Ni(CH₃N(CH₂)CH₂CH₂N(CH₃)CH₃)Cl₂ adsorbed on NiAl(110) terminated by both Al and Ni atoms by rev-vdW-DF2 (remark: some starts fell apart, so it may be short-lived) -> shortest Cl–Al bond length between adsorbate and surface 2.38 angstrom, largest C-N bond length inside the adsorbate 1.50 angstrom, d_C–C of the adsorbed species 1.53 angstrom, internal Ni-N bond length of the adsorbate 2.12 angstrom, largest Ni-Cl bond length inside the adsorbate 2.54 angstrom
adsorption structure of HfCl₄ on bare, non-hydroxylated α-Al₂O₃(1-102), adsorbed as the whole molecule, 0.82 per square nanometre by r2SCAN+rVV10 -> shortest bond from adsorbate Cl to surface Al 2.30 angstrom, shortest bond from adsorbate Hf to surface O 2.10 angstrom, largest Δr(Hf–Cl) upon adsorption 0.256 angstrom
Al(CH3CH(CH2)CH3)3Cl adsorbed on Al-terminated Al3Ta(110) by rev-vdW-DF2 -> shortest Cl–Al bond length between adsorbate and surface 2.37 angstrom, largest Al-C bond length inside the adsorbate 2.04 angstrom, longest C–C bond in the adsorbed species 1.54 angstrom, internal Al-Cl bond length of the adsorbate 2.40 angstrom